{"formula": "TiN(001)/a-Ta2O5/TiN(001) stack with 5.2 extra O atoms per nm²", "case": "Ti atom (bonded to 1 O at 1.81 Å and 5 N at 2.04 to 2.23 Å; bonded to the added O; in the electrode's outer plane) at interstitial O (1.8 Å into the amorphous Ta2O5 from the electrode's outer plane) in a stack", "xc": "r2SCAN ΔSCF", "remark": "atoms' shifts narrowly missed their lab check; one small model of the interface; includes a wider rearrangement of the stack; atoms move off their sites", "core-level Ti 2p3/2 binding energy (from the Fermi level, calibrated to one measured line) [eV]": 455.95, "core-level Ti 2p binding-energy shift (relative to the mean line inside the electrode without the defect) [eV]": 0.89}
{"formula": "clean C54 TiSi2(001) surface", "case": "surface Ti atom (bonded to 8 Si, and to N of the adsorbate; 0.1 Å above the adsorbate-free surface's top heavy atom) beside reacted ZrCp(NMe2)3 (split into C9H17N2Zr (on Si and Ti) and C2H6N (on Ti)), coverage 0.64 per nm²", "xc": "PBEsol ΔSCF on r2SCAN+rVV10 geometries", "remark": "its lab check passed, but had no case like this; the thin slab distorts; the surface is metastable, as it has a lower form; its calibration, in a metal, may not carry over; other products may be lower", "core-level Ti 2p3/2 binding energy (from the Fermi level, calibrated to one measured line) [eV]": 454.06}
{"formula": "clean Ti(0001)", "case": "surface Ti atom (bonded to 9 Ti, and to 2 O and 3 C of the adsorbate; level with the adsorbate-free surface's top heavy atom) beside reacted Mo(CO)6 (split into C4MoO4 (on Ti), C (on Ti), O (on Ti) and CO (on Ti)), coverage 0.84 per nm²", "xc": "r2SCAN ΔSCF on r2SCAN+rVV10 geometries", "remark": "its lab check passed, but had no case like this; other products may be lower", "core-level Ti 2p3/2 binding energy (from the Fermi level, calibrated to one measured line) [eV]": 453.76, "core-level Ti 2p3/2 binding-energy shift (relative to the substrate's own line) [eV]": 0.03, "initial-state part of the Ti 2p3/2 shift (relative to the substrate's own line) [eV]": -0.09, "final-state (screening) part of the Ti 2p3/2 shift (relative to the substrate's own line) [eV]": 0.12}
{"formula": "TiN(100) (clean surface)", "case": "surface Ti atom (bonded to 5 N, and to Si of the adsorbate; level with the adsorbate-free surface's top heavy atom) beside intact adsorbed SiH3, coverage 0.86 per nm²", "xc": "PBEsol ΔSCF on r2SCAN+rVV10 geometries", "remark": "its lab check passed, but had no case like this; its calibration, in a metal, may not carry over", "core-level Ti 2p3/2 binding energy (from the Fermi level, calibrated to one measured line) [eV]": 454.80}
{"formula": "chlorinated rutile TiO2(110), with 2.6 terminal Cl and 2.6 bridging Cl per nm²", "case": "surface Ti atom (bonded to 4 O and Cl, and to F of the adsorbate; 2.6 Å below the adsorbate-free surface's top heavy atom) beside reacted F2 (split into 2 × F (on Ti)), coverage 0.87 per nm²", "xc": "PBEsol ΔSCF on r2SCAN+rVV10 geometries", "remark": "its lab check passed, but had no case like this; its calibration, in a metal, may not carry over; other products may be lower; less sure, as electrons probably drifted into a level that the hole pulls down; less sure for a transition metal in a compound", "core-level Ti 2p3/2 binding energy (from the vacuum level of the adsorbate-free surface, calibrated to one measured line) [eV]": 463.78}
{"formula": "MIM structure with a monoclinic HfO2(001) dielectric and TiN(111) electrodes", "case": "Ti atom (bonded to 3 N at 2.01 to 2.10 Å and 2 O at 2.02 to 2.19 Å; 2.0 Å from the defect's centre; in the electrode's outer plane) at an O vacancy (0.9 Å outside the electrode's outer plane) in a stack", "xc": "PBEsol ΔSCF on r2SCAN geometries", "remark": "atoms' shifts narrowly missed their lab check; one small model of the interface", "core-level Ti 2p3/2 binding energy (from the Fermi level, calibrated to one measured line) [eV]": 455.13, "core-level Ti 2p binding-energy shift (relative to the mean line inside the electrode without the defect) [eV]": -0.51, "initial-state part of the Ti 2p shift (relative to the mean line inside the electrode without the defect) [eV]": -0.49, "final-state (screening) part of the Ti 2p shift (relative to the mean line inside the electrode without the defect) [eV]": -0.02}
{"formula": "orthorhombic Hf0.5Zr0.5O2 capacitor with TiN(111) electrodes and an excess of 5.6 oxygen atoms per nm²", "case": "Ti atom (bonded to 2 N at 2.11 Å, 3 O at 2.15 to 2.25 Å and 1 Ti at 2.89 Å; 2.0 Å from the defect's centre; in the electrode's outer plane that the polarization points towards) at an N vacancy (1.1 Å into the electrode from the electrode's outer plane that the polarization points towards) in a stack", "xc": "r2SCAN ΔSCF", "remark": "atoms' shifts narrowly missed their lab check; one small model of the interface; the oxide has a head-to-head domain wall", "core-level Ti 2p3/2 binding energy (from the Fermi level, calibrated to one measured line) [eV]": 454.62, "core-level Ti 2p binding-energy shift (relative to the mean line inside the electrode without the defect) [eV]": -0.53}
{"formula": "amorphous ZrO2 between TiN(001) electrodes with 5.2 more O per nm²", "case": "Ti atom (bonded to 3 O at 1.90 to 2.24 Å and 4 N at 2.01 to 2.64 Å; bonded to the added O; 0.5 Å outside the electrode's outer plane) at O on N's site (in the electrode's outer plane) in a stack", "xc": "PBEsol ΔSCF on r2SCAN geometries", "remark": "atoms' shifts narrowly missed their lab check; one small model of the interface", "core-level Ti 2p3/2 binding energy (from the Fermi level, calibrated to one measured line) [eV]": 456.64, "core-level Ti 2p binding-energy shift (relative to the mean line inside the electrode without the defect) [eV]": 1.11, "initial-state part of the Ti 2p shift (relative to the mean line inside the electrode without the defect) [eV]": 1.14, "final-state (screening) part of the Ti 2p shift (relative to the mean line inside the electrode without the defect) [eV]": -0.03}
{"formula": "amorphous SiO2 between TiN(001) electrodes with 1.7 more O per nm²", "case": "Ti atom (bonded to 1 H at 1.74 Å and 6 N at 2.13 to 2.19 Å; bonded to the added H; 2.2 Å into the electrode from the electrode's outer plane) at interstitial H (3.2 Å into the electrode from the electrode's outer plane) in a stack", "xc": "r2SCAN ΔSCF", "remark": "atoms' shifts narrowly missed their lab check; one small model of the interface", "core-level Ti 2p3/2 binding energy (from the Fermi level, calibrated to one measured line) [eV]": 454.91, "core-level Ti 2p binding-energy shift (relative to the mean line inside the electrode without the defect) [eV]": -0.18}
{"formula": "m-HfO2(001) between two Ti3AlC(001) contacts", "case": "Ti atom (bonded to 1 H at 1.81 Å, 1 C at 2.16 Å and 3 Al at 2.67 to 2.83 Å; bonded to the added H; in the electrode's outer plane) at H on O's site (1.6 Å into the monoclinic HfO2(001) from the electrode's outer plane) in a stack", "xc": "r2SCAN ΔSCF", "remark": "atoms' shifts narrowly missed their lab check; one small model of the interface; the stack's own moments are left out", "core-level Ti 2p3/2 binding energy (from the Fermi level, calibrated to one measured line) [eV]": 454.41, "core-level Ti 2p binding-energy shift (relative to the mean line inside the electrode without the defect) [eV]": 0.24}
{"formula": "F/Si(100)-(2×1) (1 ML, one F per dimer atom)", "case": "Ti atom (bonded to 4 N, and to F of the surface) of intact adsorbed Ti(NMe2)4, coverage 0.85 per nm²", "xc": "PBEsol ΔSCF on r2SCAN+rVV10 geometries", "remark": "its lab check passed, but had no case like this; partly dissociated, with a bond stretched by over 18%; its calibration, in a metal, may not carry over; at best metastable, as a reacted form is lower; less sure for a transition metal in a compound", "core-level Ti 2p3/2 binding energy (from the vacuum level of the adsorbate-free surface, calibrated to one measured line) [eV]": 461.59}